With DFT-HSE06, we obtain for Bi2Ti2O7 [Fd-3m] a computed band gap of 3.90 eV. In experiments on it, the band gap is 2.8 eV (pyrochlore, approximate).
With r2SCAN+U, we obtain for a Ni8Cr2O11(1-11) slab [No. 2] a surface energy of 1.77 J/m2.
With DFT-HSE06, we obtain for bismuth telluride [No. 166] a computed least direct gap of 1.38 eV. As measured, it has a smallest direct gap of 0.18 eV.
With DFT-r2SCAN, we obtain for FeNiAl2 [Fm-3m] a net moment of 0.00 μB/atom.
Calculations on a TiTa3C4(100) slab [No. 221] with RPBE yield an adsorption energy of H by RPBE of 0.24 eV.
Calculations on a Na3Co7O14(021) slab [No. 8] with r2SCAN+U+rVV10 yield a surface energy of 1.22 J/m2.
Calculations on Mg4InSbTe4 [No. 20] with DFT-HSE06 yield an energy of formation of -0.83 eV/atom.
Calculations on V2CuGa4 [No. 127] with DFT-r2SCAN yield a net moment of 0.00 μB/atom.